Calculated properties

DFT-PBEsol gives C₂Hf₃N₂Nb in P4/mmm, tetragonal a stiffness matrix element C33 of 602.0 GPa, a stiffness matrix element C44 of 154.8 GPa, a Poisson's ratio (Hill) of 0.223, a longitudinal wave velocity of the polycrystalline aggregate of 6.610 km/s, an isotropic aggregate VS of 3.945 km/s and a Debye temperature ΘD from the average sound velocity of 575.5 K.

DFT-PBEsol gives Au₃SnSr₂ in R3̄m, rhombohedral a stiffness matrix element C33 of 120.6 GPa, a stiffness matrix element C44 of 26.64 GPa, a ħω_p (directional average) of 5.237 eV, an ab-plane unscreened plasma frequency of 4.689 eV, a c-axis Drude plasma frequency of 6.188 eV and a bulk resistivity × MFP, directional mean of 14.59 10⁻¹⁶ Ω m².

DFT-PBEsol predicts that CHf₂O in I4₁/amd, tetragonal has a stiffness matrix element C33 of 412.6 GPa, a stiffness matrix element C44 of 102.1 GPa, a Poisson's ratio (Hill) of 0.247, a longitudinal wave velocity of the polycrystalline aggregate of 5.596 km/s, an isotropic aggregate VS of 3.244 km/s and a Debye temperature ΘD from the average sound velocity of 469.0 K.

BEEF-vdW gives AlBHfTi₂ in P4/mmm, tetragonal a stiffness matrix element C33 of 327.8 GPa, a stiffness matrix element C44 of 73.22 GPa, a Poisson's ratio (Hill) of 0.202, a longitudinal wave velocity of the polycrystalline aggregate of 6.450 km/s, an isotropic aggregate VS of 3.941 km/s and a Debye temperature ΘD from the average sound velocity of 507.4 K.

DFT-PBEsol predicts that BBaGe₂Ru₂ in P4/mmm, tetragonal has a stiffness matrix element C33 of 87.39 GPa, a stiffness matrix element C44 of 59.23 GPa, a ħω_p (directional average) of 3.412 eV, an ab-plane unscreened plasma frequency of 3.540 eV, a c-axis Drude plasma frequency of 3.141 eV and a bulk resistivity × MFP, directional mean of 21.54 10⁻¹⁶ Ω m².

DFT-PBEsol predicts that CuSiSbS in R3m has a stiffness matrix element C33 of 148.5 GPa, a stiffness matrix element C44 of 26.44 GPa, a Poisson's ratio (Hill) of 0.283, a longitudinal wave velocity of the polycrystalline aggregate of 4.978 km/s, an isotropic aggregate VS of 2.737 km/s and a Debye temperature ΘD from the average sound velocity of 327.9 K.

PBE0 predicts that Ca2Ag2SeTeF2 in P4mm has a stiffness matrix element C33 of 79.96 GPa, a stiffness matrix element C44 of 26.60 GPa, a Poisson's ratio (Hill) of 0.303, a longitudinal wave velocity of the polycrystalline aggregate of 4.073 km/s, an isotropic aggregate VS of 2.167 km/s and a Debye temperature ΘD from the average sound velocity of 266.6 K.

DFT-HSE06 gives MgNb₂Rh₃ in P4/mmm, tetragonal a stiffness matrix element C33 of 260.8 GPa, a stiffness matrix element C44 of 84.22 GPa and a Poisson's ratio (Hill) of 0.365.